Relaxed structures from a DFT study of these cases:
- an O vacancy with added 2 H near the interface of Al2SiO5 on GaN(0001)
- an O vacancy near the interface of Al2SiO5 on GaN(0001)

They can include metastable forms and reference structures, such as a clean host or a free molecule. Learned potentials proposed many of the starting structures, and made any amorphous part.

A periodic cell (Al30Ga75H6N75O75Si15, charge +4), relaxed in HSE06:
276
Lattice="11.4785 0 0 -0.4415 11.47 0 0.5053 -0.5656 23.5528" pbc="T T T"
N 3.59 0.933 0.047
N 4.976 6.284 -0.001
N 0.464 1.673 0.072
N 2.734 3.955 0.07
N 8.078 5.557 0.101
N 10.281 7.85 0.076
N 7.236 8.604 0.066
N 0.987 10.143 0.054
N 9.375 10.879 0.086
Ga 8.46 0.731 0.495
Ga 5.379 1.464 0.549
Ga 7.62 3.752 0.629
Ga 1.436 5.292 0.64
Ga 9.883 6.019 0.643
Ga 3.631 7.542 0.563
Ga 5.85 9.828 0.589
Ga 2.802 10.562 0.62
Ga 2.239 2.198 0.702
Ga 10.675 3 0.653
Ga 4.48 4.56 0.68
Ga 6.702 6.833 0.661
Ga 0.587 8.334 0.673
Ga 8.939 9.088 0.74
Ga -0.337 11.385 0.729
N 8.474 0.694 2.486
N 5.403 1.447 2.51
N 5.853 9.88 2.549
N 2.297 2.196 2.627
N 10.685 2.977 2.602
N 7.609 3.742 2.567
N 4.513 4.503 2.613
N 1.439 5.287 2.593
N 9.831 6.04 2.597
N 6.73 6.806 2.615
N 3.626 7.559 2.555
N 0.568 8.33 2.606
N 2.76 10.618 2.577
N -0.342 11.378 2.647
N 8.952 9.099 2.656
Ga 6.727 0.183 3.185
Ga 3.643 0.923 3.211
Ga 8.919 2.459 3.204
Ga 5.841 3.226 3.199
Ga 2.747 3.992 3.228
Ga 11.15 4.763 3.221
Ga 8.058 5.531 3.219
Ga 4.953 6.3 3.209
Ga 1.89 7.059 3.243
Ga 10.283 7.819 3.248
Ga 7.166 8.595 3.223
Ga 4.084 9.341 3.192
Ga 1.004 10.113 3.248
Ga 9.355 10.897 3.231
Ga 0.53 1.697 3.254
N 6.731 0.176 5.152
N 3.642 0.925 5.171
N 0.545 1.688 5.208
N 8.93 2.457 5.169
N 5.847 3.225 5.166
N 2.752 3.983 5.187
N 11.153 4.755 5.178
N 8.059 5.516 5.186
N 4.958 6.286 5.167
N 1.881 7.057 5.197
N 10.281 7.824 5.201
N 7.169 8.588 5.183
N 4.083 9.345 5.163
N 0.996 10.114 5.201
N 9.372 10.884 5.184
Ga 11.58 -0.1 5.83
Ga 8.493 0.675 5.8
Ga 5.4 1.441 5.782
Ga 2.318 2.197 5.809
Ga 10.702 2.972 5.786
Ga 7.611 3.729 5.791
Ga 4.519 4.507 5.782
Ga 1.439 5.27 5.8
Ga 9.835 6.036 5.786
Ga 6.718 6.799 5.777
Ga 3.652 7.564 5.804
Ga 0.569 8.336 5.833
Ga 8.94 9.094 5.803
Ga 5.84 9.861 5.793
Ga 2.762 10.612 5.817
N 5.391 1.444 7.746
N 9.844 6.036 7.75
N 6.715 6.788 7.745
N 11.573 -0.114 7.811
N 8.508 0.666 7.766
N 2.317 2.187 7.786
N 10.71 2.969 7.752
N 7.614 3.72 7.802
N 4.515 4.504 7.759
N 1.444 5.271 7.762
N 3.666 7.55 7.768
N 0.59 8.344 7.805
N 8.948 9.079 7.771
N 5.842 9.861 7.763
N 2.759 10.604 7.795
Ga 6.728 0.185 8.346
Ga 5.806 3.219 8.34
Ga 8.07 5.551 8.291
Ga 3.646 0.906 8.404
Ga 0.537 1.679 8.373
Ga 8.973 2.43 8.351
Ga 2.751 3.986 8.367
Ga 11.162 4.751 8.35
Ga 4.965 6.273 8.403
Ga 1.911 7.05 8.386
Ga 10.298 7.823 8.374
Ga 7.172 8.572 8.354
Ga 4.082 9.324 8.407
Ga 9.36 10.848 8.436
Ga 1.005 10.127 8.467
N 6.718 0.218 10.288
N 0.506 1.678 10.339
N 2.742 3.978 10.343
N 11.171 4.746 10.318
N 8.082 5.533 10.284
N 10.348 7.802 10.334
N 7.16 8.54 10.304
N 3.653 0.906 10.389
N 8.966 2.457 10.393
N 5.825 3.236 10.372
N 4.976 6.235 10.418
N 1.949 7.038 10.357
N 4.09 9.292 10.382
N 9.306 10.841 10.44
N 1.001 10.158 10.511
Ga 7.618 3.744 10.56
Ga 5.869 9.867 10.843
Ga 2.282 2.178 10.854
Ga 1.445 5.275 10.915
Ga 9.855 6.033 10.853
Ga 6.756 6.772 10.916
Ga 11.499 -0.073 11.021
Ga 8.429 0.686 11.007
Ga 5.407 1.431 10.958
Ga 10.734 2.992 10.968
Ga 4.476 4.473 11.007
Ga 3.685 7.528 11.049
Ga 0.628 8.314 10.95
Ga 8.929 8.998 11.017
Ga 2.834 10.588 11.115
H 8.922 8.533 12.484
O 6.047 10.286 12.59
O 2.193 2.07 12.723
O 9.745 5.663 12.705
O 11.07 0.434 12.847
O 1.212 5.498 12.823
O 6.845 6.488 12.808
O 1.173 8.182 12.779
O 8.241 1.005 12.918
O 5.383 1.688 12.867
O 11.1 3.185 12.872
O 4.105 4.116 12.883
O 3.406 10.442 12.875
O 3.795 7.112 13.037
Al 11.162 4.859 13.425
Al 0.59 1.797 13.504
Al 3.775 2.206 13.572
Al 8.339 6.056 13.742
Al 9.571 0.15 13.834
Al 2.114 6.734 13.76
Al 6.742 1.191 13.876
Al 5.467 7.045 13.852
Si 6.518 9.902 14.034
O 8.152 10.072 14.003
Si 0.617 8.888 14.154
O 10.595 9.316 14.22
Si 4.114 4.69 14.417
Si 2.966 10.791 14.365
O 1.475 10.189 14.464
O 5.948 8.53 14.594
O 3.463 0.882 14.65
O 5.4 5.558 14.809
O 8.714 7.271 14.822
H 7.613 3.237 14.929
O 8.477 4.608 14.86
O 6.478 -0.253 14.969
O 2.836 5.52 15.043
Al 9.101 8.888 14.956
O 7.014 2.466 15.148
O 3.955 3.218 15.102
O 1.003 7.535 15.052
O 0.772 1.708 15.174
O 11.065 5.22 15.186
O 9.666 0.795 15.383
O 3.657 10.277 15.827
Si 9.653 4.757 15.959
H 6.308 4.703 16.159
Al 11.465 6.731 16.443
O 8.829 9.626 16.441
Al 1.042 0.79 16.547
Al 5.61 -0.386 16.629
O 5.258 1.478 16.663
Al 3.479 2.411 16.703
O 10.011 3.328 16.689
O 0.759 10.555 16.819
Si 6.556 2.443 16.888
O 1.74 3.505 16.903
O 6.481 4.13 16.936
Al 2.695 5.074 16.93
Al 9.525 1.347 16.959
O 9.673 6.031 16.989
O 2.654 0.961 17.289
O 11.085 8.172 17.343
O 7.843 1.621 17.445
O 1.399 6.198 17.385
Al 2.654 10.624 17.377
Al 11.636 3.243 17.561
O 3.961 3.921 17.633
O 3.848 6.623 17.646
O 6.67 6.706 17.7
O 6.528 10.219 17.675
O 11.271 1.399 17.809
Si 8.161 9.815 17.838
Si 0.353 9.426 17.927
O 1.987 9.047 18.149
Al 8.388 6.729 18.227
O 4.207 10.84 18.191
O 9.306 -0.18 18.346
Al 2.37 7.324 18.435
Al 5.43 4.217 18.531
Si 5.282 6.938 18.479
O 6.189 2.677 18.723
O 8.374 8.463 18.7
O 11.226 4.139 18.969
O 11.214 10.223 19.148
O 4.99 8.355 19.168
Al 5.431 10.094 19.203
Al 10.749 0.189 19.28
O 8.751 5.307 19.275
Al 7.522 1.724 19.382
O 9.121 2.571 19.471
O 5.301 5.631 19.529
Si 9.751 4.121 19.626
O 7.072 0.094 19.988
O 2.079 6.948 20.035
O 10.686 0.958 20.904
O 5.324 10.014 21.062
O 7.538 2.119 21.247
O 10.186 3.844 21.234
O 1.711 -0.371 21.302
O 1.468 2.576 21.32
O 4.729 2.691 21.28
O 2.353 4.732 21.327
O 9.393 7.293 21.303
O 8.011 9.825 21.331
O 6.63 4.484 21.414
O 6.335 7.508 21.352
O 2.906 9.045 21.377
Al 9.413 2.201 21.497
O 0.342 6.045 21.503
Si 2.389 6.368 21.506
O 4.03 6.71 21.523
O 0.219 8.656 21.457
Si 6.729 10.765 21.486
Al 0.503 4.239 21.646
Al 5.632 5.91 21.552
Al 4.576 8.461 21.603
Al 7.924 8.116 21.727
Al 0.839 1.013 21.771
Si 6.245 2.998 21.832
Al 3.115 3.214 21.771
Si 1.501 9.601 21.832
Si 10.878 7.321 21.875
H 4.05 0.339 22.581
H 8.563 5.01 22.635
H 9.895 10.226 22.623
N 7.172 -0.327 23.244
N 9.433 1.952 23.397
N 2.318 6.522 23.395
N 6.319 2.716 23.546
N 11.695 4.171 23.546
N 4.625 8.752 23.53

A periodic cell (Al30Ga75H6N75O75Si15, charge +3, net moment 1 μB), relaxed in HSE06:
276
Lattice="11.4785 0 0 -0.4415 11.47 0 0.5053 -0.5656 23.5528" pbc="T T T"
N 3.594 0.935 0.048
N 0.469 1.675 0.071
N 2.739 3.957 0.07
N 8.084 5.56 0.097
N 10.287 7.853 0.077
N 7.242 8.608 0.064
N 0.993 10.145 0.056
N 9.38 10.881 0.085
Ga 8.464 0.734 0.497
Ga 5.384 1.466 0.552
Ga 7.626 3.755 0.627
Ga 1.441 5.294 0.646
Ga 9.888 6.022 0.646
Ga 3.638 7.545 0.568
Ga 5.856 9.831 0.593
Ga 2.808 10.565 0.626
Ga 2.243 2.201 0.707
Ga 10.68 3.003 0.654
Ga 4.484 4.563 0.683
Ga 6.707 6.836 0.662
Ga 0.592 8.336 0.678
Ga 8.944 9.091 0.744
Ga -0.333 11.388 0.734
N 8.477 0.697 2.482
N 5.407 1.449 2.507
N 5.858 9.884 2.55
N 2.3 2.2 2.63
N 10.689 2.981 2.598
N 7.613 3.745 2.56
N 4.516 4.507 2.61
N 1.442 5.29 2.595
N 9.836 6.043 2.594
N 6.733 6.81 2.61
N 3.63 7.562 2.556
N 0.572 8.333 2.608
N 2.764 10.621 2.579
N -0.339 11.382 2.649
N 8.956 9.102 2.657
Ga 6.731 0.188 3.193
Ga 3.648 0.927 3.22
Ga 8.923 2.463 3.206
Ga 5.845 3.23 3.201
Ga 2.752 3.996 3.238
Ga 11.152 4.766 3.231
Ga 8.061 5.535 3.221
Ga 4.959 6.302 3.218
Ga 7.169 8.596 3.232
Ga 4.088 9.344 3.2
Ga 9.357 10.902 3.239
Ga 0.532 1.703 3.263
Ga 1.894 7.062 3.251
Ga 10.286 7.821 3.256
Ga 1.008 10.116 3.255
N 6.734 0.182 5.154
N 3.646 0.931 5.175
N 0.545 1.695 5.211
N 8.934 2.46 5.157
N 5.848 3.229 5.154
N 2.757 3.989 5.19
N 11.154 4.758 5.181
N 8.062 5.521 5.173
N 4.963 6.288 5.17
N 1.884 7.06 5.199
N 10.283 7.826 5.203
N 7.171 8.59 5.185
N 4.085 9.348 5.165
N 0.998 10.119 5.204
N 9.372 10.891 5.187
Ga 11.581 -0.093 5.839
Ga 8.495 0.689 5.818
Ga 5.406 1.453 5.799
Ga 2.319 2.202 5.819
Ga 10.694 2.976 5.806
Ga 7.613 3.733 5.795
Ga 4.528 4.506 5.8
Ga 1.44 5.272 5.81
Ga 9.829 6.036 5.803
Ga 6.727 6.795 5.793
Ga 3.657 7.565 5.812
Ga 0.571 8.339 5.841
Ga 8.942 9.099 5.809
Ga 5.845 9.866 5.802
Ga 2.766 10.618 5.826
N 6.724 6.781 7.75
N 11.575 -0.106 7.812
N 8.507 0.687 7.775
N 5.399 1.458 7.754
N 2.314 2.193 7.789
N 10.696 2.974 7.763
N 7.615 3.724 7.753
N 4.527 4.502 7.766
N 1.446 5.274 7.767
N 9.836 6.035 7.756
N 3.668 7.553 7.771
N 0.59 8.348 7.807
N 8.951 9.088 7.769
N 5.844 9.864 7.765
N 2.761 10.612 7.798
Ga 8.06 5.512 8.348
Ga 6.73 0.193 8.357
Ga 3.654 0.92 8.408
Ga 0.528 1.691 8.381
Ga 8.937 2.471 8.415
Ga 5.853 3.236 8.397
Ga 2.762 3.99 8.374
Ga 11.158 4.754 8.361
Ga 4.971 6.273 8.409
Ga 1.912 7.053 8.393
Ga 10.294 7.821 8.378
Ga 7.177 8.566 8.354
Ga 4.083 9.329 8.411
Ga 9.355 10.863 8.436
Ga 1.005 10.133 8.472
N 6.716 0.214 10.3
N 0.507 1.685 10.346
N 2.742 3.984 10.347
N 11.174 4.751 10.326
N 8.078 5.519 10.293
N 10.35 7.805 10.333
N 7.164 8.545 10.296
N 3.651 0.913 10.389
N 8.95 2.476 10.399
N 5.838 3.241 10.368
N 4.974 6.241 10.419
N 1.949 7.044 10.363
N 4.086 9.297 10.384
N 9.308 10.848 10.43
N 1.001 10.162 10.511
Ga 9.835 6.032 10.847
Ga 5.874 9.866 10.838
Ga 5.412 1.457 10.948
Ga 2.282 2.185 10.857
Ga 1.445 5.277 10.917
Ga 6.768 6.766 10.907
Ga 11.496 -0.067 11.016
Ga 8.436 0.712 10.991
Ga 10.709 2.993 10.965
Ga 4.497 4.461 10.994
Ga 3.691 7.53 11.048
Ga 0.624 8.317 10.95
Ga 8.93 9.006 11.006
Ga 7.613 3.765 11.072
Ga 2.835 10.601 11.109
H 8.951 8.585 12.482
O 6.014 10.198 12.601
O 2.189 2.065 12.73
O 9.775 5.705 12.715
O 1.225 5.502 12.83
O 6.837 6.565 12.808
O 1.168 8.19 12.786
O 11.07 0.421 12.853
O 8.239 0.95 12.918
O 5.365 1.665 12.876
O 11.104 3.191 12.878
O 4.098 4.116 12.88
O 3.383 10.491 12.881
O 3.794 7.133 13.049
Al 11.168 4.868 13.419
Al 0.58 1.796 13.502
Al 3.774 2.212 13.57
Al 8.315 6.013 13.71
Al 9.568 0.114 13.833
Al 2.12 6.742 13.76
Al 6.753 1.214 13.863
Al 5.47 7.077 13.863
O 8.135 10.047 14.026
Si 6.5 9.892 14.051
Si 0.611 8.89 14.161
O 10.584 9.299 14.246
Si 4.129 4.698 14.406
Si 2.946 10.819 14.372
O 1.46 10.2 14.473
O 3.434 0.909 14.685
O 5.926 8.542 14.668
O 5.409 5.571 14.801
O 8.687 7.227 14.81
H 7.619 3.251 14.92
O 8.48 4.591 14.867
Al 9.078 8.842 14.948
O 6.471 -0.239 14.96
O 2.847 5.522 15.044
O 3.978 3.229 15.102
O 1.012 7.542 15.062
O 0.749 1.696 15.177
O 7.028 2.471 15.151
O 11.074 5.22 15.191
O 9.657 0.764 15.385
O 3.649 10.291 15.825
Si 9.658 4.76 15.953
H 6.307 4.705 16.154
Al 11.477 6.725 16.444
O 8.847 9.57 16.45
Al 1.044 0.779 16.544
Al 5.615 -0.387 16.616
O 5.266 1.477 16.665
Al 3.488 2.392 16.678
O 10.014 3.325 16.686
O 0.763 10.545 16.831
Al 9.528 1.347 16.946
Si 6.565 2.445 16.877
O 1.739 3.496 16.879
O 6.472 4.131 16.934
Al 2.698 5.057 16.91
O 9.682 6.03 16.992
O 2.653 0.957 17.3
O 7.85 1.626 17.449
O 1.413 6.186 17.383
O 11.107 8.15 17.378
Al 2.661 10.623 17.381
Al 11.64 3.236 17.544
O 3.951 3.906 17.633
O 3.862 6.621 17.644
O 6.683 6.701 17.705
O 6.54 10.214 17.668
O 11.271 1.393 17.806
Si 8.17 9.8 17.835
Si 0.365 9.418 17.942
Al 8.401 6.727 18.227
O 2.002 9.043 18.158
O 4.219 10.836 18.187
O 9.314 -0.193 18.335
Al 2.38 7.314 18.43
Al 5.42 4.21 18.525
Si 5.293 6.934 18.478
O 6.193 2.68 18.725
O 8.374 8.459 18.719
O 11.236 4.129 18.959
O 5.004 8.351 19.168
Al 5.445 10.09 19.194
O 11.224 10.222 19.158
Al 10.752 0.186 19.272
O 8.767 5.307 19.279
Al 7.525 1.728 19.378
O 9.127 2.569 19.476
O 5.306 5.625 19.528
Si 9.765 4.117 19.621
O 7.082 0.095 19.985
O 2.086 6.947 20.033
O 10.693 0.956 20.898
O 5.331 10.015 21.057
O 7.542 2.12 21.246
O 10.2 3.842 21.23
O 1.722 -0.369 21.305
O 1.475 2.577 21.32
O 4.733 2.695 21.279
O 2.359 4.734 21.328
O 9.401 7.297 21.305
O 8.017 9.828 21.332
O 6.637 4.486 21.415
O 6.342 7.508 21.352
O 2.912 9.045 21.378
Al 9.419 2.201 21.492
O 0.347 6.047 21.502
Si 2.396 6.37 21.506
O 4.037 6.712 21.52
O 0.227 8.657 21.459
Si 6.735 10.768 21.485
Al 0.511 4.241 21.65
Al 5.638 5.91 21.552
Al 4.583 8.463 21.603
Al 7.931 8.119 21.727
Al 0.844 1.014 21.77
Si 6.25 3 21.831
Al 3.12 3.216 21.773
Si 1.508 9.603 21.836
Si 10.885 7.323 21.878
H 4.051 0.341 22.582
H 8.569 5.015 22.631
H 9.902 10.228 22.622
N 7.176 -0.324 23.241
N 9.439 1.954 23.391
N 2.324 6.525 23.394
N 6.323 2.718 23.544
N 11.701 4.174 23.545
N 5.485 5.721 23.548
N 4.631 8.755 23.529

A periodic cell (Al30Ga75H6N75O75Si15, charge +3, net moment 1 μB), relaxed in HSE06:
276
Lattice="11.4785 0 0 -0.4415 11.47 0 0.5053 -0.5656 23.5528" pbc="T T T"
N 11.188 4.738 -0.002
N 4.972 6.284 -0.002
N 3.591 0.933 0.056
N 0.469 1.67 0.077
N 2.719 3.961 0.099
N 8.078 5.556 0.1
N 10.283 7.85 0.075
N 7.238 8.602 0.07
N 0.991 10.142 0.054
N 9.379 10.876 0.089
Ga 8.462 0.729 0.502
Ga 5.384 1.468 0.552
Ga 7.618 3.748 0.627
Ga 9.88 6.018 0.646
Ga 3.635 7.54 0.569
Ga 5.855 9.832 0.592
Ga 2.806 10.565 0.625
Ga 2.242 2.197 0.716
Ga 10.681 3 0.663
Ga 4.484 4.553 0.675
Ga 1.43 5.297 0.656
Ga 6.699 6.829 0.661
Ga 0.588 8.334 0.675
Ga 8.941 9.086 0.745
Ga -0.334 11.384 0.735
N 8.476 0.692 2.487
N 5.406 1.444 2.511
N 2.299 2.195 2.639
N 10.691 2.978 2.607
N 7.612 3.742 2.564
N 4.515 4.503 2.61
N 1.437 5.29 2.604
N 9.833 6.04 2.596
N 6.73 6.806 2.611
N 3.627 7.56 2.558
N 0.57 8.331 2.607
N 5.856 9.881 2.551
N 2.762 10.618 2.58
N 8.955 9.098 2.659
N -0.34 11.378 2.651
Ga 6.73 0.185 3.193
Ga 3.648 0.923 3.22
Ga 8.922 2.46 3.205
Ga 5.843 3.227 3.198
Ga 2.751 3.995 3.234
Ga 11.149 4.764 3.234
Ga 8.059 5.531 3.219
Ga 4.956 6.296 3.213
Ga 7.167 8.592 3.227
Ga 4.087 9.341 3.195
Ga 9.356 10.899 3.238
Ga 0.531 1.699 3.265
Ga 1.891 7.061 3.251
Ga 10.284 7.817 3.253
Ga 1.007 10.113 3.253
N 6.735 0.18 5.155
N 3.646 0.927 5.176
N 0.545 1.691 5.214
N 8.934 2.456 5.158
N 5.848 3.226 5.153
N 2.756 3.986 5.189
N 11.153 4.755 5.185
N 8.063 5.519 5.173
N 4.962 6.285 5.167
N 1.884 7.058 5.2
N 10.283 7.822 5.203
N 7.171 8.586 5.183
N 4.085 9.346 5.163
N 0.998 10.116 5.203
N 9.373 10.888 5.187
Ga 11.582 -0.097 5.836
Ga 8.497 0.685 5.814
Ga 5.406 1.45 5.794
Ga 2.319 2.199 5.815
Ga 10.694 2.972 5.803
Ga 7.613 3.73 5.788
Ga 4.528 4.502 5.793
Ga 1.441 5.269 5.806
Ga 9.829 6.033 5.8
Ga 6.726 6.792 5.786
Ga 3.658 7.563 5.806
Ga 0.571 8.337 5.838
Ga 8.942 9.096 5.803
Ga 5.844 9.863 5.794
Ga 2.766 10.614 5.821
N 7.617 3.722 7.748
N 6.724 6.779 7.746
N 11.578 -0.11 7.811
N 8.512 0.682 7.773
N 5.399 1.456 7.751
N 2.314 2.19 7.787
N 10.699 2.97 7.762
N 4.529 4.498 7.76
N 1.449 5.271 7.765
N 9.839 6.032 7.758
N 3.669 7.552 7.766
N 0.592 8.346 7.805
N 8.953 9.085 7.764
N 5.845 9.861 7.757
N 2.762 10.608 7.794
Ga 6.732 0.189 8.345
Ga 8.061 5.509 8.337
Ga 7.178 8.567 8.342
Ga 3.654 0.916 8.4
Ga 0.53 1.687 8.379
Ga 8.94 2.469 8.406
Ga 5.855 3.235 8.387
Ga 2.766 3.986 8.367
Ga 11.163 4.749 8.353
Ga 4.97 6.269 8.398
Ga 1.915 7.051 8.385
Ga 10.297 7.821 8.371
Ga 4.086 9.327 8.403
Ga 9.36 10.857 8.432
Ga 1.008 10.131 8.469
N 6.72 0.212 10.287
N 0.508 1.68 10.347
N 2.749 3.979 10.343
N 11.181 4.746 10.323
N 8.08 5.52 10.288
N 10.355 7.805 10.328
N 7.165 8.547 10.283
N 3.649 0.907 10.38
N 8.954 2.474 10.391
N 5.844 3.242 10.36
N 4.972 6.237 10.41
N 1.954 7.042 10.356
N 4.091 9.296 10.377
N 9.317 10.836 10.43
N 1.005 10.159 10.511
Ga 9.844 6.029 10.819
Ga 5.877 9.868 10.83
Ga 5.412 1.454 10.925
Ga 2.285 2.182 10.853
Ga 1.455 5.275 10.905
Ga 6.762 6.77 10.876
Ga 0.631 8.315 10.944
Ga 11.501 -0.071 11.021
Ga 8.445 0.702 10.971
Ga 10.711 2.988 10.958
Ga 4.502 4.457 10.991
Ga 3.694 7.531 11.039
Ga 8.93 8.996 10.999
Ga 7.617 3.763 11.059
Ga 2.84 10.597 11.106
H 8.925 8.532 12.471
O 6.027 10.203 12.592
O 2.193 2.077 12.727
O 9.785 5.708 12.701
O 5.358 1.653 12.84
O 1.242 5.501 12.824
O 6.829 6.593 12.785
O 1.182 8.185 12.778
O 11.082 0.42 12.865
O 8.262 0.932 12.882
O 11.1 3.194 12.879
O 4.111 4.119 12.881
O 3.385 10.461 12.878
O 3.804 7.137 13.044
Al 11.186 4.873 13.398
Al 0.589 1.801 13.503
Al 3.784 2.212 13.562
Al 8.323 6.092 13.628
Al 9.572 0.128 13.842
Al 6.772 1.227 13.801
Al 2.14 6.738 13.756
Al 5.467 7.087 13.864
Si 6.51 9.905 14.045
O 8.149 10.045 14.019
Si 0.626 8.887 14.15
O 10.593 9.269 14.232
Si 4.147 4.697 14.409
Si 2.954 10.812 14.366
O 1.464 10.198 14.477
O 3.444 0.902 14.663
O 5.943 8.55 14.662
H 7.976 3.725 14.796
O 5.427 5.577 14.799
O 8.7 7.206 14.817
O 6.481 -0.222 14.944
O 8.491 4.612 14.859
Al 9.084 8.834 14.938
O 7.09 2.511 14.979
O 2.863 5.521 15.045
O 4 3.224 15.102
O 1.037 7.542 15.056
O 0.746 1.714 15.18
O 11.066 5.247 15.169
O 9.627 0.781 15.399
O 3.66 10.298 15.823
Si 9.706 4.784 15.988
H 6.293 4.683 16.259
Al 11.51 6.761 16.441
O 8.858 9.565 16.438
Si 6.649 2.418 16.535
Al 5.628 -0.375 16.611
Al 1.068 0.813 16.553
O 5.308 1.51 16.669
Al 3.531 2.424 16.707
O 10.026 3.349 16.68
O 0.788 10.579 16.843
O 1.751 3.517 16.906
Al 2.722 5.08 16.931
Al 9.495 1.317 16.982
O 6.507 4.034 16.965
O 9.687 6.055 16.995
O 2.685 0.983 17.293
O 7.799 1.709 17.432
O 1.419 6.203 17.388
O 11.117 8.183 17.353
Al 2.676 10.64 17.382
Al 11.65 3.24 17.565
O 3.988 3.936 17.626
O 3.857 6.627 17.644
O 6.547 10.226 17.643
O 6.687 6.671 17.686
O 11.274 1.406 17.811
Si 8.168 9.804 17.815
Si 0.374 9.443 17.941
Al 8.389 6.728 18.246
O 2.006 9.061 18.169
O 4.236 10.849 18.181
O 9.31 -0.168 18.296
Al 2.388 7.331 18.444
Si 5.299 6.916 18.472
Al 5.451 4.145 18.58
O 8.363 8.469 18.707
O 11.221 4.127 18.972
O 6.103 2.709 19.122
O 5.03 8.352 19.137
O 11.2 10.232 19.149
Al 5.46 10.096 19.191
Al 10.741 0.204 19.274
O 8.765 5.304 19.277
Al 7.472 1.757 19.401
O 9.112 2.555 19.466
O 5.311 5.621 19.523
Si 9.745 4.101 19.63
O 7.104 0.077 19.972
O 2.082 6.945 20.04
O 10.683 0.949 20.905
O 5.34 10.008 21.053
O 10.181 3.827 21.237
O 1.709 -0.374 21.302
O 7.567 2.072 21.306
O 1.454 2.576 21.331
O 2.355 4.727 21.335
O 9.396 7.299 21.3
O 8.024 9.823 21.34
O 4.693 2.633 21.389
O 6.623 4.465 21.44
O 6.342 7.5 21.353
O 2.916 9.052 21.375
Al 9.409 2.184 21.515
Al 5.636 5.897 21.544
O 0.333 6.037 21.499
Si 2.399 6.362 21.51
O 4.037 6.712 21.519
O 0.231 8.648 21.455
Si 6.743 10.768 21.482
Al 4.585 8.463 21.612
Al 0.497 4.235 21.655
Al 7.927 8.115 21.735
Al 0.835 1.008 21.777
Si 6.24 2.966 21.814
Al 3.099 3.207 21.805
Si 1.508 9.6 21.835
Si 10.881 7.318 21.875
H 4.053 0.356 22.591
H 8.559 5.005 22.634
H 9.896 10.224 22.626
N 7.175 -0.334 23.246
N 9.447 1.947 23.413
N 2.32 6.524 23.394
N 6.325 2.712 23.55
N 4.628 8.752 23.533
